Simulation summary

BaSn2S3 [P-3m1] was studied in PET-MAD-S 1.6 (machine-learned potential) (remark: without LO-TO splitting), where its highest phonon wavenumber at q = 0 (without LO–TO splitting) equals 240 cm⁻¹.